{"formula": "orthorhombic HfO4Si", "sg": "Cmmm", "xc": "LDA", "lattice parameter along the a axis [Å]": 6.294, "cell length b [Å]": 6.456, "lattice parameter c [Å]": 2.927, "density ρ [g/cm3]": 7.555, "average nearest-neighbour interatomic distance [Å]": 1.836, "minimum interatomic distance [Å]": 1.756, "observed": "HfO4Si (hafnon, I41/amd): density 6.976 g/cm³ (X-ray)"}
{"formula": "In3AlSb3As", "sg": "Pmmm", "case": "Cd substituting for In (site 2 of 2), 8.33% Cd", "xc": "PBE", "lattice parameter along the a axis [Å]": 4.051, "cell length b [Å]": 5.908, "lattice parameter c [Å]": 8.854, "⟨d_NN⟩ (dopant site, 6-fold coordination) [Å]": 3.059, "per-atom volume change ΔV/V_0 [%]": -0.111}
{"formula": "epsilon-CoSi", "case": "Ge_Si defect, 1 in 16", "xc": "SevenNet-0 (machine-learned potential)", "substitution energy E_sub [eV]": 0.89}
{"formula": "HfZr3O8", "sg": "Pmm2", "case": "N substituting for O (site 6 of 6), 1 in 16", "xc": "PBE", "total spin magnetic moment of the cell [μB]": 1, "largest local magnetic moment (spin contribution) [μB]": 0.518}
{"formula": "HfSeTe", "sg": "P3m1", "case": "sheet, 1 layer", "xc": "PBE", "remark": "doubtful: it includes the strain energy of another functional's geometry", "ΔH_f [eV atom⁻¹]": -1.18}
{"formula": "Mg3Zn2O5", "sg": "I4/mmm", "case": "(110) surface, 8.6 Å film", "xc": "r2SCAN", "valence band maximum below the vacuum level [eV]": 5.23}
{"formula": "cubic CdSe", "sg": "F-43m", "case": "(110) slab, 11.0 Å film", "xc": "PBE", "average nearest-neighbour interatomic distance [Å]": 2.644, "separation of the film's two opposite outermost atomic planes [Å]": 9.137, "minimum interatomic distance [Å]": 2.615}
{"formula": "rhombohedral As2Ga5P3", "sg": "R3m", "case": "(11-20) slab, 7.9 Å film", "xc": "PBE0", "EA [eV]": 3.46}
{"formula": "Sc3BIn", "sg": "R-3m", "case": "C substituting for B, 1 in 7", "xc": "PBE", "remark": "doubtful", "N(E) within ~0.4 eV of E_F [states/eV per atom]": 0.765}
{"formula": "bct C", "sg": "I4/mmm", "case": "(101) slab, 4.3 Å film, hydrogen-capped", "xc": "HSE06", "EA [eV]": 0.83}
{"formula": "tetragonal Fe2NiPd", "sg": "P4/mmm", "case": "Co_Ni defect, 25% Co", "xc": "WC", "N(E) within ~0.4 eV of E_F [states/eV per atom]": 0.852, "spin polarisation near the Fermi level [%]": -36.88, "total spin magnetic moment of the cell [μB]": 26.34, "largest local magnetic moment (spin contribution) [μB]": 2.690}
{"formula": "trigonal GeSiSn", "sg": "P3m1", "xc": "r2SCAN", "remark": "doubtful: it includes the strain energy of another functional's geometry", "ΔH_f [eV atom⁻¹]": 0.12}
{"formula": "trigonal Al2H8Mg", "sg": "P-3m1", "case": "sheet, 2 layers", "xc": "PBE+D3(BJ)", "valence band maximum below the vacuum level [eV]": 7.76}
{"formula": "tetragonal HfSb2SrTe2", "sg": "P4mm", "case": "Sn_Sb defect, 1 in 8", "xc": "PBE", "substitution energy E_sub [eV]": 0.33}
{"formula": "hexagonal N3TaW2", "sg": "P-6m2", "case": "V_N⁰ defect (next to 3 Ta and 3 W), 24-atom cell", "xc": "PBE", "mean radial shift ⟨Δr⟩ of the defect's first neighbours (negative if inward) [Å]": -0.018, "largest displacement magnitude among host-lattice atoms [Å]": 0.071}
{"formula": "orthorhombic GeO8Si3", "sg": "Pmmm", "xc": "PBE", "average volume per atom [A^3/atom]": 8.5}
{"formula": "Ga2Al2GeO8", "sg": "C2/m", "xc": "r2SCAN+D3(BJ)", "calculated widest gap in the density of states around E_F [eV]": 3.758, "calculated energy separation between the highest filled and lowest empty states [eV]": 3.758}
{"formula": "YTaO4", "sg": "P21", "case": "(100) surface, 5.2 Å film", "xc": "RPBE", "remark": "doubtful: it includes the strain energy of another functional's geometry", "surface energy σ [J/m²]": 0.84}
{"formula": "VMo2NbO8", "sg": "Cmm2", "xc": "r2SCAN+rVV10", "N(E) within ~0.4 eV of E_F [states/eV per atom]": 0.397}
{"formula": "rhombohedral HgSeTeZn", "sg": "R3m", "case": "(11-20) slab, 8.6 Å film", "xc": "PBEsol+D3", "EA [eV]": 4.14}
{"formula": "Cr3Si-type AlMo3", "xc": "WC", "N(E) within ~0.4 eV of E_F [states/eV per atom]": 0.451}
{"formula": "tetragonal Bi2O2S", "sg": "I4/mmm", "case": "S_Bi⁰ defect, 25-atom cell", "xc": "PBEsol", "calculated widest gap in the density of states around E_F [eV]": 0.904, "calculated energy separation between the highest filled and lowest empty states [eV]": 0.000}
{"formula": "rhombohedral Al4P3Sb", "sg": "R3m", "case": "Ge_Al defect (site 4 of 4), 1 in 16", "xc": "PBEsol", "N(E) within ~0.4 eV of E_F [states/eV per atom]": 0.117}
{"formula": "orthorhombic NbSe8W3", "sg": "Pmm2", "case": "P_Se defect (site 1 of 4), 12.5% P", "xc": "r2SCAN+rVV10", "lattice parameter along the a axis [Å]": 3.353, "cell length b [Å]": 12.80, "lattice parameter c [Å]": 5.799, "⟨d_NN⟩ (dopant site, 3-fold coordination) [Å]": 2.403, "per-atom volume change ΔV/V_0 [%]": -1.494}